Calculated properties

With HSE06, we obtain for Ag1 Ga1 O8 S1 Se1 (space group Cm, no. 8) an average electron effective mass of 0.49 m_e. With PBEsol, we obtain for Cd3 Mg2 S1 Te4 (space group Imm2, no. 44) an average electron effective mass of 0.12 m_e. With PBEsol, we obtain for CdAt2 (space group P-3m1) (remark: doubtful) an average electron effective mass of 0.86 m_e. Calculations on Cs1 K1 Se4 Tl2 (space group I422, no. 97) with PBEsol yield an average electron effective mass of 0.34 m_e. Calculations on N3 Sc1 Y2 (space group Immm, no. 71) with MS-PBEl (remark: doubtful) yield an average electron effective mass of 0.20 m_e. Calculations on SrGa2S4 (strontium gallium sulfide) (space group I422, no. 97) with PBEsol yield an average electron effective mass of 0.40 m_e. With r2SCAN, we obtain for Al1 Cr3 Se8 Zn2 (space group R-3m, no. 166) (remark: doubtful) an average electron effective mass of 0.47 m_e. With r2SCAN, we obtain for Pb4 S3 Se1 (space group Pmmn, no. 59) (remark: doubtful) an average electron effective mass of 0.17 m_e. Calculations on Fr2Na3I5 (space group C2/m) with PBEsol yield an average electron effective mass of 0.28 m_e. With r2SCAN, we obtain for Ba2Pb2Hf3ZrO12 (space group P-4m2) an average electron effective mass of 0.39 m_e. Calculations on Al1 Ga2 Li3 O6 (space group Cm, no. 8) with PBEsol yield an average electron effective mass of 0.34 m_e. With PBEsol+D3, we obtain for Br6 K1 Na1 Sr2 (space group R3, no. 146) an average electron effective mass of 0.35 m_e. With PBEsol, we obtain for Ag1 Rb1 S2 Zn1 (space group Cmme, no. 67) an average electron effective mass of 0.34 m_e. With r2SCAN, we obtain for Cd1 Hg1 S2 Te8 Zn8 (space group Cm, no. 8) an average electron effective mass of 0.11 m_e. With TASK, we obtain for a two-dimensional crystal of Br1 Rh1 Te1 (space group C2/m, no. 12) (1 layer) an average electron effective mass of 0.43 m_e. With WC, we obtain for Ag2GeS2Se (space group Cmc21) an average electron effective mass of 0.09 m_e. Calculations on C3 Sc4 (space group I-43d, no. 220) with HSE06 yield an average electron effective mass of 0.24 m_e. Calculations on As3 In5 P2 (space group I-4m2, no. 119) with r2SCAN yield an average electron effective mass of 0.03 m_e. With rev-vdW-DF2, we obtain for Cl4 Pt2 S1 Te1 (space group P1, no. 1) an average electron effective mass of 0.81 m_e. Calculations on As1 N1 Sr2 Zn1 (space group P21/m, no. 11) with PBEsol yield an average electron effective mass of 0.64 m_e. Calculations on a two-dimensional crystal of S3 Se1 Sn2 (space group P-1, no. 2) (1 layer) with rVV10 yield an average electron effective mass of 0.37 m_e. With PBEsol, we obtain for Mg1 Pb4 S2 Se3 (space group P1, no. 1) (remark: doubtful) an average electron effective mass of 0.20 m_e. Calculations on Hg1 Mg7 S2 Te6 (space group Pm, no. 6) with LDA yield an average electron effective mass of 0.15 m_e. Calculations on Pb2SBr2 (space group Cmcm) with r2SCAN+rVV10 yield an average electron effective mass of 0.36 m_e. Calculations on Ge3 Mg2 O8 (space group C2/m, no. 12) with AK13 yield an average electron effective mass of 0.48 m_e. With PBEsol, we obtain for NaLiS2 (space group I-4m2) an average electron effective mass of 0.57 m_e. Calculations on Zn2WMoN4 (space group P-6m2) with TM (remark: doubtful: the gap is so narrow that the bands may be inverted) yield an average electron effective mass of 0.50 m_e. Calculations on Ge1 O3 Sn1 (space group P21/c, no. 14) with rVV10 yield an average electron effective mass of 0.59 m_e. With LDA, we obtain for Cd1 Mg3 Te6 Zn2 (space group Cm, no. 8) an average electron effective mass of 0.12 m_e. With SCAN, we obtain for Al1 Lu1 O8 Ta2 (space group P2, no. 3) an average electron effective mass of 2.41 m_e. With vdW-DF-C09, we obtain for Hg1 Mg1 S4 Zn2 (space group Cm, no. 8) an average electron effective mass of 0.15 m_e. With rVV10, we obtain for CdI2 (cadmium(II) iodide) (space group R-3m, no. 166) (remark: doubtful) an average electron effective mass of 0.19 m_e.